Compound  Symmetry  System  Method  Remark  Result
hydroxylated (0001) surface of α-Al2O3 with a bridging OH density of 15.3 nm⁻²  -  C atom (bonded to 3 H and C) of intact adsorbed AlH3(NEtMe2), at a coverage of 0.73/nm²  PBEsol ΔSCF on r²SCAN+rVV10 geometries  not checked against measurements  core-level C 1s binding-energy shift (relative to C bonded to 3 H and C in gaseous AlH3(NEtMe2)) -1.06 eV
bare, unpassivated (110) RuAl  -  C atom (in C12H13Ru; bonded to H, 2 C and Ru; one of 5 alike) of reacted (benzene)(1,3-cyclohexadiene)ruthenium (split into C12H13Ru (on Al and Ru) and H (on Ru)), at a coverage of 1.00/nm²  r²SCAN ΔSCF on r²SCAN+rVV10 geometries  not checked against measurements; other products may be lower  core-level C 1s binding-energy shift (relative to C bonded to H, 2 C and Ru in gaseous Ru(C6H6)(chd), a weighted mean over 8 such atoms, after adding the adsorbate-free surface's work function) -0.92 eV; initial-state part of the C 1s shift (relative to C bonded to H, 2 C and Ru in gaseous Ru(C6H6)(chd), a weighted mean over 8 such atoms, after adding the adsorbate-free surface's work function) 1.33 eV; final-state (screening) part of the C 1s shift (relative to C bonded to H, 2 C and Ru in gaseous Ru(C6H6)(chd), a weighted mean over 8 such atoms, after adding the adsorbate-free surface's work function) -2.25 eV
NH-terminated TiN(111) (1 ML of NH on the sites of the next N layer)  -  C atom (bonded to H and 2 C) of intact adsorbed hexafluoroacetylacetone (enol), at a coverage of 1.08/nm²  r²SCAN ΔSCF on r²SCAN+rVV10 geometries  not checked against measurements; an idealized termination; a bond of the surface opens  core-level C 1s binding-energy shift (relative to C bonded to H and 2 C in gaseous Hhfac, after adding the adsorbate-free surface's work function) -4.36 eV; initial-state part of the C 1s shift (relative to C bonded to H and 2 C in gaseous Hhfac, after adding the adsorbate-free surface's work function) -2.36 eV; final-state (screening) part of the C 1s shift (relative to C bonded to H and 2 C in gaseous Hhfac, after adding the adsorbate-free surface's work function) -2.00 eV
silanol-terminated SiO2 (α-cristobalite, (101) face) with 4.9 single ≡Si–OH sites per nm²  -  C atom (in C10H10O3Sc; bonded to H and 2 C; C-C 1.35 to 1.47 Å) of the adsorbed product of the step O-Sc(C5H5)2* + O3 → O-Sc(C5H5)(C5H5O3)* (earlier: ScCp3 binds at O-H and loses Cp as CpH), at a coverage of 0.61/nm²  PBEsol ΔSCF on r²SCAN+rVV10 geometries  not checked against measurements; the product may have lower forms  core-level C 1s binding-energy shift (relative to C bonded to H, 2 C and Sc in gaseous ScCp3) 0.19 eV
clean (100) surface of germanium with p(2×2) ordering of buckled dimers  -  C atom (bonded to H, C and N; C-C 1.36 Å, C-N 1.38 Å) of intact adsorbed pyrrole, at a coverage of 0.78/nm²  r²SCAN ΔSCF on r²SCAN+rVV10 geometries  not checked against measurements; less sure, as electrons probably drifted into a level that the hole pulls down  core-level C 1s binding-energy shift (relative to C bonded to H, N and C in gaseous pyrrole) -0.37 eV; final-state (screening) part of the C 1s shift (relative to C bonded to H, N and C in gaseous pyrrole) -2.02 eV
boron nitride (BN)  F-43m  magnesium–carbon defect pair (MgB–CB), charge -2, atom: C with 3 N at 1.41 to 1.53 Å and 1 B at 1.59 Å, part of the defect  HSE06 ΔSCF on r²SCAN geometries  such values missed their lab check  C 1s XPS chemical shift vs. C on the N site (q = -1) 4.61 eV
surface-hydroxylated m-ZrO2(-111) (4.5 OH_br/nm²)  -  C atom (bonded to 3 H and Al; C-Al 1.99 Å) of intact adsorbed AlMe2(OiPr), at a coverage of 0.75/nm²  HSE06 ΔSCF on r²SCAN+rVV10 geometries  not checked against measurements; a bond of the surface opens  C 1s CLS (reference: C bonded to 3 H and Al in AlMe2(OiPr) gas) -1.47 eV
bare Ir(111)  -  C atom (bonded to H, 2 C and Co, and to Ir of the surface) of intact adsorbed CoCp2, coverage 0.98 per nm²  RPBE ΔSCF on r²SCAN+rVV10 geometries  not checked against measurements; partly dissociated, with a bond stretched by over 18%; may be in another magnetic state  shift in C 1s core ionisation energy (binding energy plus adsorbate-free surface work function) relative to carbon attached to 4 H in CH4 gas -1.36 eV
bare, unpassivated (110) GaAs  -  C atom (bonded to 3 F and C; C-F 1.34 to 1.35 Å, C-C 1.53 Å) of intact adsorbed hexafluoroacetylacetone (enol), at a coverage of 0.74/nm²  HSE06 ΔSCF on r²SCAN+rVV10 geometries  not checked against measurements  C 1s core-electron binding energy shift (ΔCEBE) relative to isolated Hhfac (C attached to 3 F and C, bonds to non-H atoms of 1.32, 1.34, 1.35 and 1.54 Å) -2.24 eV
bare, unpassivated (110) NiAl  -  C atom (bonded to 2 C and O) of intact adsorbed phenol, at a coverage of 1.08/nm²  PBEsol ΔSCF on r²SCAN+rVV10 geometries  not checked against measurements  core-level C 1s binding-energy shift (relative to C bonded to O and 2 C in gaseous phenol, after adding the adsorbate-free surface's work function) -0.96 eV
bare Mo(110)  -  C atom (bonded to 2 H, N and C; one of 6 alike) of intact adsorbed Ta(NtBu)(NEt2)3, coverage 0.65 per nm²  r²SCAN ΔSCF on r²SCAN+rVV10 geometries  not checked against measurements  core-level C 1s binding-energy shift (relative to C bonded to 2 H, N and C in gaseous Ta(NtBu)(NEt2)3, a mean over 6 such atoms, after adding the adsorbate-free surface's work function) -0.72 eV; initial-state part of the C 1s shift (relative to C bonded to 2 H, N and C in gaseous Ta(NtBu)(NEt2)3, a mean over 6 such atoms, after adding the adsorbate-free surface's work function) 1.33 eV; final-state (screening) part of the C 1s shift (relative to C bonded to 2 H, N and C in gaseous Ta(NtBu)(NEt2)3, a mean over 6 such atoms, after adding the adsorbate-free surface's work function) -2.05 eV
adsorbate-free Ru (0001) facet  -  C atom (in C4H12N2Ti; bonded to 3 H and N; one of 4 alike) of the adsorbed product of the step Ti(NMe2)3* → Ti(NMe2)2* + NMe2* (earlier: Ti(NMe2)4 dissociates at its bond to NMe2), at a coverage of 0.99/nm²  PBEsol ΔSCF on r²SCAN+rVV10 geometries  not checked against measurements; the product may have lower forms  core-level C 1s binding-energy shift (relative to C bonded to 3 H and N in gaseous Ti(NMe2)4, a mean over 8 such atoms, after adding the adsorbate-free surface's work function) -0.34 eV